First-principles data

Within HSE06 + one-dimensional multiphonon theory, P on Si's site next to interstitial H in beta-Si3N4 (P63/m) (net spin 1 μB at charge +1 and 0 μB at charge 0) (remark: it has rearranged away from the named sites; one charge is never the lowest (negative U); from an extrapolated curve; such values missed their lab check badly, and real capture can be far faster) is found to have a hole-capture cross section of the 0 charge state at 300 K, direct multiphonon process of 1.5e-15 cm², a hole-capture cross section of the 0 charge state at 150 K, direct multiphonon process of 2.1e-15 cm², a hole-capture cross section of the 0 charge state at 450 K, direct multiphonon process of 1.2e-15 cm², a direct multiphonon rate coefficient for hole capture at T = 300 K into the defect with initial charge q = 0 of 1.7e-08 cm³/s and a local Arrhenius activation energy of the cross-section for capturing a hole at charge 0, near 300 K of -0.01 eV. Carbon incorporated on the oxygen sublattice (C_O) in monoclinic hafnium dioxide (O site surrounded by 4 Hf atoms averaging 2.20 Å away, m_tot(q = +1) = 1 μB, m_tot(q = 0) = 0 μB, q = +1 not in its ground-state configuration) was studied in HISS + one-dimensional multiphonon theory with HSE06 coupling (remark: one charge is never the lowest (negative U); other routes probably dominate; depends on where the coupling is taken; such values missed their lab check badly, and real capture can be far faster), where its σn(T = 300 K) for direct multiphonon capture of an electron at a defect of charge +1 equals 1.2e-20 cm². Within r²SCAN + one-dimensional multiphonon theory with HSE06 coupling, Ge on N's site in wurtzite GaN (P63mc) (net spin 1 μB at charge +4 and 2 μB at charge +3, in a metastable form at charge +4) (remark: it has rearranged away from the named sites; one charge is never the lowest (negative U); the same atoms are lower as another defect; the spin is unsure; a lower electronic state was found; one vibration describes it poorly; one charge would lose its carrier to a band; from an extrapolated curve; other routes probably dominate; depends on where the coupling is taken; such values missed their lab check badly, and real capture can be far faster) is found to have a σn(T = 300 K) for direct multiphonon capture of an electron at a defect of charge +4 of 6.7e-18 cm². Mo on Si's site in diamond cubic Si (Fd-3m) (net spin 2 μB at charge 0 and 1 μB at charge -1) was studied in r²SCAN + one-dimensional multiphonon theory with HSE06 coupling (remark: one charge would lose its carrier to a band; such values missed their lab check badly, and real capture can be far faster), where its σn(T = 300 K) for direct multiphonon capture of an electron at a defect of charge 0 equals 1.1e-17 cm². Within HSE06 + one-dimensional multiphonon theory, Se on O's site in InGaZnO4 (P2/m) (with its cations ordered, on the O site with 2 Ga + 2 Zn neighbours at a mean 2.03 Å, net spin 0 μB at charge +2 and 1 μB at charge +1) (remark: one charge is never the lowest (negative U); one vibration describes it poorly; from an extrapolated curve; other routes probably dominate; such values missed their lab check badly, and real capture can be far faster) is found to have a σn(T = 300 K) for direct multiphonon capture of an electron at a defect of charge +2 of 1.8e-16 cm², a σn(T = 150 K) for direct multiphonon capture of an electron at a defect of charge +2 of 2.6e-18 cm², a σn(T = 450 K) for direct multiphonon capture of an electron at a defect of charge +2 of 9.4e-16 cm², a nonradiative electron capture coefficient at 300 K, direct multiphonon emission, for a center initially in charge state +2 of 4.3e-09 cm³/s and an apparent activation energy for thermally activated electron capture, from σn(T) near 300 K, capture at charge +2 of 0.13 eV. A boron–vacancy defect pair (B_Si–V_Si) in 4H-carborundum (h-site Si next to h-site Si, N↑ − N↓ equivalent to 1 μB with defect charge 0 and 0 μB with defect charge -1) was studied in DD-r²SCAN + one-dimensional multiphonon theory with HSE06 coupling (remark: the same atoms are lower as another defect; may be a broken-symmetry spin state; the spin is unsure; from an extrapolated curve; other routes probably dominate; such values missed their lab check badly, and real capture can be far faster), where its σn(T = 300 K) for direct multiphonon capture of an electron at a defect of charge 0 equals 2.4e-23 cm².